Within PBE0-D3(BJ), the gas-phase reaction WOCl4(NHMe2) → WOCl4 + HNMe2 is found to have a length of the W-N bond to the dissociating ligand before dissociation of 2.492 Å, a total WMBO to the leaving ligand of 0.24, a relaxed force constant of the bond that breaks of 68 N/m, a Bader charge of the leaving ligand in the reactant of 0.09 e and an unrelaxed electronic dissociation energy of 133 kJ mol⁻¹. the gas-phase reaction WOF4(py) → WOF4 + pyridine (py: pyridine) was studied in PBE0-D3(BJ), where its length of the W-N bond to the dissociating ligand before dissociation equals 2.401 Å, its total WMBO to the leaving ligand equals 0.24, its relaxed force constant of the bond that breaks equals 91 N/m, its Bader charge of the leaving ligand in the reactant equals 0.12 e and its unrelaxed electronic dissociation energy equals 134 kJ mol⁻¹.